Computed values

Crystal & Symmetry & Case & Functional & Remark & Result \\
\hline
Mg3CrO6 & R3 & - & MACE-MPA-0 (machine-learned potential) & - & volume 10.4 Å³/atom \\
ordered Cs1.5Na0.5PdH2 & Amm2 & - & r²SCAN & - & energy of formation -0.25 eV/atom \\
Ba2IrO4 & I4/mmm & +0.8% biaxial strain in the (100) plane & HSE06 & - & volume 15.2 Å³/atom \\
Rb2LiAsF6 & Fm-3m & -2.4% uniaxial strain along [001] & PET-OMat-S+D3(BJ) (machine-learned potential) & - & energy relative to the unstrained cell 0.840 meV/atom; uniaxial stress, positive in tension -0.776 GPa \\
Co2PtNi & Amm2 & -4.5% biaxial strain in the (100) plane & SOGGA & doubtful: the average over energy may be far from the value at the Fermi level itself, and can even change the other way & density of states within about 0.2 eV of the Fermi level 1.014 states/eV per atom; spin polarisation near the Fermi level -63.55 % \\
Co2MnPd & P4/nmm & - & MS1 & - & net moment 1.49 μB/atom \\
Hf5Al3 & I4/mcm & - & PBEsol & - & energy of formation -0.29 eV/atom \\
BaTaCoO6 & P312 & spins 120° spiral & optB86b-vdW & - & net moment 0.00 μB/atom \\
tetragonal TiIr & - & - & PBEsol & - & energy of formation -0.86 eV/atom \\
Zr2TiS2Se4 & P3m1 & +2% biaxial strain in the (0001) plane & HSEsol & - & theoretical band gap 0.76 eV \\
HfScAl & P63/mmc & - & HSE06 & - & volume 20.5 Å³/atom \\
V2Pt3 & Immm & +3% biaxial strain in the (100) plane & LAK & - & density of states within about 0.2 eV of the Fermi level 0.775 states/eV per atom \\
Fe6AlGaB & P-6 & spins ferromagnetic & MS-PBEl & - & net moment 1.56 μB/atom \\
CuAl2O4 & Fd-3m & +1% uniaxial strain along [111], other dimensions held & PBEsol & - & density of states within about 0.4 eV of the Fermi level 0.487 states/eV per atom; spin polarisation near the Fermi level -69.33 %; largest spin moment on one atom 0.633 μB; energy relative to the unstrained cell 0.732 meV/atom; uniaxial stress, positive in tension 2.960 GPa \\
BaSrZr2O6 & I-42m & - & PBEsol & doubtful & hole mass (harmonic mean over directions) 2.408 m_e \\
U2PdC2 & I4/mmm & - & r²SCAN & - & net moment 0.69 μB/atom \\
Ti2Rh2ZnGa & C2/m & - & SCAN+rVV10 & doubtful: it includes the strain energy of another functional's geometry & energy of formation -0.77 eV/atom \\
Na3PuO4 & Fmmm & +2.4% biaxial strain in the (001) plane & PBEsol & doubtful: the result may have an error that comes from the set-up or the analysis & longest distance from Na to its first shell of neighbours 2.466 Å \\
HfB12 & Fm-3m & - & r²SCAN & - & density of states within about 0.4 eV of the Fermi level 0.093 states/eV per atom; shear modulus (Hill average) 214.3 GPa; Young's modulus (Hill average) 497.1 GPa; elastic constant C11 447.5 GPa; elastic constant C12 141.2 GPa; elastic constant C44 268.5 GPa \\
AgInSe2 & P42/m & +1% uniaxial strain along [100], other dimensions held & HLE17 & - & hole mass (harmonic mean over directions) 1.734 m_e \\
ordered Ga1.25Al0.75NSb & R3m & - & SCAN+rVV10 & - & density of states within about 0.4 eV of the Fermi level 0.245 states/eV per atom \\
YSc4Pt5 & P4/mmm & - & vdW-DF2 & doubtful: it includes the strain energy of another functional's geometry & energy of formation -1.26 eV/atom \\
C4H6O2 & P21/c & at 6 GPa & HSE06+D3 & - & theoretical band gap 6.53 eV \\
Mg2Au5P2 & P4/mmm & - & PBEsol & - & volume 17.5 Å³/atom \\